DFT results

## single Co adatom on the Ru(0001) surface whose outermost layer is one-quarter Ti
RPBE results
remark: not checked against measurements; the added element's arrangement is assumed
hopping barrier along the easiest diffusion direction: 0.594 eV

## Si-site W at the (131) twin boundary in the C54 phase of TiSi2, one solute atom per 0.73 nm², with a the shortest axis and c the longest
RPBE results
remark: not checked against measurements
minimum segregation energy over all sites, relative to a substitutional site in bulk TiSi2 (negative if bound): -0.82 eV

## the reaction hfac* + NH3* → Hhfac* + NH2* on Ir(100), Hhfac: hexafluoroacetylacetone (enol), hfac: hexafluoroacetylacetonate
RPBE//rev-vdW-DF2 results
remark: a lower minimum lies just before the saddle
reaction barrier referenced to the separately adsorbed reactants: 1.01 eV

## α-Al2O3 (R-3c, #167), complex formed by H in an interstitial position and Ga incorporated on the Al sublattice (H_i–Ga_Al), in its lowest form at each charge
HSE06 results
remark: not checked against measurements
relaxation volume of the defect with charge -1, electron chemical potential at the VBM: 7.9 Å³
trace of the relaxation volume tensor for q = -1, E_F at the CBM: -0.3 Å³
change in formation energy per unit tensile biaxial strain in the (001) plane for charge state -1 with the Fermi level at the valence band maximum: -431 meV/%
first derivative of the defect formation energy with respect to tensile strain, [100] uniaxial stress, q = -1, Fermi level pinned at the top of the valence band: -151 meV/%